HSE06 hybrid DFT run on oxygen vacancy near the a-ZrO2/a-Al2O3 interface, distance to interface 1 = 0.1 Å, in a-Al2O3, nearest neighbors 2 × Al, 1 × Zr (remark: one site in one model; one charge is only metastable; the glass itself may hold the carrier; this method missed its lab check) finished: thermodynamic charge-state transition energy (-1/-2) measured from the valence band top of amorphous ZrO2 = 5.20 eV, depth of the (-1/-2) defect level below the conduction band edge of amorphous ZrO2 = -0.14 eV, thermodynamic charge-state transition energy (-1/-2) measured from the valence band top of amorphous Al2O3 = 5.25 eV, depth of the (-1/-2) defect level below the conduction band edge of amorphous Al2O3 = 0.19 eV